Simulation summary

compound; functional; remark; log10(kf/s⁻¹) at 200 °C, per site at unit coverages; log10(kf/s⁻¹) at 300 °C, per site at unit coverages; log10(kf/s⁻¹) at 400 °C, per site at unit coverages
AlCl + H → Al + HCl (all species adsorbed on Rh(100)); harmonic transition-state theory on RPBE//rev-vdW-DF2; "freeing the products takes more than this barrier; only an estimate, as no saddle converged; a reactant or product has no intact minimum"; -7.1; -3.6; -1.1